Computed values

- orthorhombic Cs2MgHgCdTe4 (I222, orthorhombic): an optimally tuned hybrid (PBE-based, with a spin-orbit correction) calculated energy difference ΔE_g between the smallest direct and fundamental band gaps using the optimally tuned (OT) hybrid 0.00 eV